1. InRu4Nb3 [R-3m], +1.5% biaxial strain in the (0001) plane: r²SCAN V/N 16.1 Å³/atom
2. InGa7Se7S [P3m1], at 4.5 GPa: LDA hole eff. mass (directional harmonic avg.) 0.192 m_e
3. AgBC4N4 [P-43m]: BLYP average electron effective mass 2.84 m_e
4. C6H5ClN2O2 [Pc], at 2 GPa: revPBE0 theoretical minimum direct band gap 3.054 eV
5. Hf6CO2 [P-31m]: r²SCAN mean density of states in a window of roughly ±0.2 eV centred on EF 0.670 states/eV per atom, Voigt–Reuss–Hill shear modulus 84.68 GPa, Hill Young's modulus EH 219.6 GPa, c11 304.1 GPa, c12 121.3 GPa, c13 113.0 GPa
6. PtRu9 [P-6m2], +5.4% shear strain between [1-100] and [11-20]: MACE-MPA-0 (machine-learned potential) elastic strain energy 27.45 meV atom⁻¹, τ_shear 11.36 GPa
7. Zn4Cd2SeTe5 [P3m1]: GGA-PBEsol B0 48 GPa
8. ZrSeTe [P3m1], +2.4% biaxial strain in the (0001) plane: LAK theoretical bandgap 0.00 eV
9. Cd8Mg2S6TeSe3 [Pm], at 4 GPa: GGA-PBEsol V/N 24.5 Å³/atom
10. Mg2Pb2SSe3 [P4mm], -1.5% biaxial strain in the (110) plane: LDA V/N 22.9 Å³/atom
11. Ti4AuC2As [P-6m2], +4.5% uniaxial strain along [11-20], other dimensions held: r²SCAN theoretical bandgap 0.00 eV
12. SrCa3S4 [Cmmm]: PET-OMat-S (machine-learned potential) (remark: without LO-TO splitting) highest-frequency Γ mode without LO–TO splitting 265 cm^-1
13. Zr2HfBa3As6 [C2/m]: r²SCAN mean density of states in a window of roughly ±0.4 eV centred on EF 0.157 states/eV per atom, Voigt–Reuss–Hill shear modulus 42.32 GPa, Hill Young's modulus EH 105.2 GPa, Poisson's ratio from the Hill-averaged bulk and shear moduli 0.243, aggregate compressional wave velocity VP 4.451 km/s, shear sound speed (polycrystalline) 2.593 km/s
14. AgSc2 [I4/mmm]: GGA-PBEsol formation energy from the elements -0.16 eV/atom
15. KCl2 [C2/m]: r2SCAN+D3(BJ) V/N 31.1 Å³/atom
16. Co2Fe4Ti7 [C2/m], at 3 GPa: r²SCAN (remark: doubtful) V/N 13.7 Å³/atom